BEEF-vdW on rev-vdW-DF2 geometries predicts that an ordered monolayer of the phosphonic acid C4H11O3P (R-PO(OH)2 → RPO3H* + ½ H2, R = butyl) on pristine Ta-terminated θ-TaN (0001) surface (remark: not checked against measurements; the uncoated surface has a lower, rebuilt form; a small difference, which magnifies errors; at one density or more, a head's P has sunk onto the metal, so it's no plain phosphonate; at one density or more, a proton has passed between the heads, so the equation gives their average form; at one density or more, a packing that reacted further is lower, so the layer may not last) has a reaction energy per additional molecule as coverage goes from 3.36 to 3.84 nm⁻² (negative if favourable) of -4.9 eV.